Calculated properties

Compound  System  Theory  Remark  Result
Ge(100) 2×1 with each dimer SH-capped on one atom and H-capped on the other, the SH-capped atoms all on the same side of the row  etch step (*Ge)2(*GeH)Ge(SH) + HF(g) → (*Ge)(*GeH)GeF(SH) + *GeH (HF breaking the Ge-Ge back bond), site Ge coordinated initially by S (2.26 Å) plus Ge (2.45, 2.46, 2.50 Å), 1.28 nm² surface cell  RPBE//r²SCAN+rVV10  r2SCAN+rVV10 missed its lab check on barriers; a lower path may exist  activation barrier (from the adsorbed state) 1.91 eV; transition-state energy (relative to the separated reactants) 1.79 eV; reverse barrier 0.96 eV
α-cristobalite SiO$_2$ cut along the (101) plane and hydroxylated to 4.9 Q³ Si–OH groups per nm²  etch step (*O)3Si(NH2) + H2O(g) → (*O)2Si(NH2)(OH) + *OH (H2O breaking the Si-O back bond), computational cell spanning 1.63 nm² in the surface plane  rev-vdW-DF2//r²SCAN+rVV10  r2SCAN+rVV10 missed its lab check on barriers  activation barrier (from the adsorbed state) 1.70 eV
β-Si3N4(0001) with 6.0 F and 6.0 NH per nm²  ligand transfer F* + AlCl(CH3)2 → Cl* + AlF(CH3)2, which hands Cl to a top Si atom (originally bonded to 3 N and 1 F), 1.50 nm² cell  r²SCAN+rVV10  this method missed its lab check on barriers; a higher saddle may lie on the way  activation barrier (from the adsorbed state) 1.55 eV; transition-state energy (relative to the separated reactants) 0.64 eV; overall barrier (largest rise from any state to a later one, desorption included) 1.55 eV